Simulation summary

Task: estimate the r2SCAN meta-GGA result for orthorhombic NbO5V [P212121] (non-spin-polarized).
Answer: mass per unit volume 3.25 g/cm3 and cohesive energy (E_coh) 6.31 eV/atom

Task: estimate the r2SCAN meta-GGA result for rock-salt MgS [Fm-3m].
Answer: mass per unit volume 2.67 g/cm3, energy relative to competing phases -843 meV per atom and cohesive energy (E_coh) 4.00 eV/atom
When it is measured, the density is 2.68 g/cm³ (cubic, 298 K) and the cohesive energy is 185 kcal/mol (298 K).

Q: What does r2SCAN meta-GGA give for trigonal AcAs2Li3 [P-3m1]?
A: The mass per unit volume is 5.36 g/cm3, the energy relative to competing phases is -12 meV per atom and the cohesive energy (E_coh) is 3.49 eV/atom.

Task: estimate the r2SCAN+D4 result for Ge4SiS6 [Cc].
Answer: mass per unit volume 3.22 g/cm3 and energy relative to competing phases 117 meV per atom

Q: What does r2SCAN+rVV10 give for rhombohedral HgSe18Sn9 [R3m]?
A: The mass per unit volume is 5.51 g/cm3 and the cohesive energy (E_coh) is 3.26 eV/atom.

Task: estimate the r2SCAN meta-GGA result for triclinic CoFe2NiP8 [P1].
Answer: mass per unit volume 5.06 g/cm3, energy relative to competing phases 42 meV per atom, cohesive energy (E_coh) 4.24 eV/atom and N(EF) 0.06 per eV per atom

Q: What does r2SCAN+rVV10 give for tetragonal LiSe4TmZr [P4122]?
A: The mass per unit volume is 5.46 g/cm3 and the energy relative to competing phases is 17 meV per atom.

Q: What does r2SCAN meta-GGA give for trigonal Cu8Ni10O [P-3m1]?
A: The mass per unit volume is 8.86 g/cm3, the energy relative to competing phases is 104 meV per atom, the cohesive energy (E_coh) is 4.26 eV/atom and the N(EF) is 0.83 per eV per atom.